{"formula": "ordered K0.5Na0.5TaO3", "sg": "#123", "xc": "r2SCAN meta-GGA", "volume per atom [Å³ per atom]": 12.5}
{"formula": "In2AlTe3", "sg": "#12", "xc": "r2SCAN+D3(BJ)", "volume per atom [Å³ per atom]": 34.3}